## UO2(OH)2 in Cmce
r2SCAN+rVV10 results
ratio of bulk to shear moduli (K/G): 2.24
longitudinal sound velocity v_L: 3.91 km s⁻¹
S-wave velocity V_S: 2.07 km s⁻¹
v_m: 2.32 km s⁻¹
Debye temperature T_D: 315 K
κ_min: 0.94 W/m-K

## CuHf4Si4 in C2/m
r²SCAN results
Cu–Si nearest-neighbor distance: 2.36 Å
distance between nearest silicon atoms: 2.40 Å
Hf–Si nearest-neighbor distance: 2.67 Å